DFT results

crystal; case; theory; remark; result
arsenic atom replacing sulfur in a free-standing 1T-PtS2 monolayer; -; r2SCAN+rVV10; such values missed their lab check; "(0/1+) donor level above the valence band -0.09 eV; (0/1+) donor level below the conduction band 2.15 eV; absolute (+1/0) transition level (vacuum level = 0) -6.77 eV; (1-/0) acceptor level above the valence band 0.99 eV; (1-/0) acceptor level below the conduction band 1.07 eV; absolute (0/-1) transition level (vacuum level = 0) -5.69 eV"
gaseous Nb(NtBu)Br2; name: dibromo(tert-butylimido)niobium; binary-encounter-Bethe (BEB) theory on Hartree-Fock orbitals with an ωB97M-V threshold; "not checked against measurements; Hartree-Fock's electronic state may differ from DFT's"; "total ionisation cross section σ_ion for 8 eV electrons 0.00807 Å²; total ionisation cross section σ_ion for 10 eV electrons 0.450 Å²; total ionisation cross section σ_ion for 12 eV electrons 1.20 Å²; total ionisation cross section σ_ion for 15 eV electrons 4.11 Å²; total ionisation cross section σ_ion for 20 eV electrons 9.81 Å²; total ionisation cross section σ_ion for 30 eV electrons 17.4 Å²"
the aqueous cleavage of the Si-O bond of Si(OH)2F-OSiH3 (a cluster model of SiO2) by H2O2 (keeping its O-O bond); 3 further explicit waters, etchant at 1 mol/L, associative path; ωB97M-V/SMD//B3LYP-D4; this method missed its lab check; "Gibbs free energy of the reactant complex relative to the separated reactants at 25 °C 17.3 kJ/mol; ΔG for forming the first intermediate, an adduct, from the separate reactants at 25 °C 58.5 kJ/mol; Gibbs free energy of the second transition state (H transfer) relative to the separated reactants at 25 °C 77.6 kJ/mol; ΔG of the second intermediate vs. separated reactants (adduct, 25 °C) 72.5 kJ/mol; Gibbs energy ΔG of the Si–O bond-breaking transition state TS3 at 25 °C referenced to infinitely separated reactants 76.1 kJ/mol; ΔG(separated reactants → product complex) at 25 °C 48.3 kJ/mol"
the reaction cyclo[C(CH2CH3)(O)CCCCH]* → CH3CH2C(C)(O)CHCC* on Ru(10-15); -; RPBE//rev-vdW-DF2; not checked against measurements; reaction energy E_rxn, non-interacting separate adsorbates -1.02 eV
a-InGaZnO (In:Ga:Zn = 1:2:1); 18 Zn atoms, defect-free quenched configuration #3; LAK on r2SCAN geometries; "such values missed their lab check; a learned potential made the glass"; "average magnitude of the ⁶⁷Zn quadrupole coupling constant C_Q over all Zn atoms 22.9 MHz; average magnitude of C_Q(⁶⁷Zn) for the 11 Zn atoms bonded to 4 O 22.3 MHz; average magnitude of C_Q(⁶⁷Zn) for the 6 Zn atoms bonded to 5 O 19.3 MHz"
substitutional N on an O site near the amorphous Al2O3/amorphous InGaZnO4 interface; in the amorphous InGaZnO4, 0.2 Å away from interface 1; HISS; "one site in one model; shallow levels aren't counted; includes a wider rearrangement of the stack"; "equilibrium trap charge state with EF at Ev of a-InGaZnO4 4 e; equilibrium charge state at EF = EC in a-InGaZnO4 -1 e"
amorphous In-Ga-Zn oxide (In:Ga:Zn = 2:2:1); O atom (bonded to 2 In and 1 Ga at 1.83 to 2.20 Å), defect-free, quenched sample 6; r2SCAN; "such values missed their lab check; a learned potential made the glass"; "electric quadrupole coupling constant C_Q of the O-17 nucleus 3.83 MHz; asymmetry ηQ of the quadrupole coupling tensor 0.68"
aqueous cleavage of the Si-C bond of SiF-CH2 at a corner of the cage Si4(CH2)6, whose other corners bear H (a cluster model of SiC) by water; in pure water, 3 extra waters treated explicitly, associative pathway other than the most favorable one found; r2SCAN-D4/SMD//B3LYP-D4; this method missed its lab check; Gibbs free energy barrier at 25 °C (largest rise from the reactants or any preceding minimum) 183.5 kJ/mol